the electron-attachment-induced cleavage of vapor-phase BClI into neutral BI and the atomic chlorine anion was studied in CCSD(T)//ωB97X-D3(BJ) (remark: not checked against measurements), where its thermochemical reaction threshold ΔE(0 K) equals 0.03 eV.
Within B2GP-PLYP-D3(BJ)//ωB97X-D3(BJ), the electron-attachment-induced cleavage of vapor-phase SiH₂I₂ into neutral SiHI₂ and the atomic hydrogen anion (remark: not checked against measurements) is found to have a thermochemical reaction threshold ΔE(0 K) of 3.06 eV.